We ran MS1 on NbRh2Fe (space group P4/mmm, tetragonal) and found that its net magnetization is 0.84 μ_B/atom.
We ran vdW-DF2 on V3Te4 (space group C2/m, monoclinic) (+4.5% shear deformation between [100] and [010]) and found that its density of states within about 0.2 eV of the Fermi energy is 0.662 states/eV per atom, its spin polarization around the Fermi energy is 27.70 % and its largest atomic spin magnetic moment is 2.161 Bohr magnetons.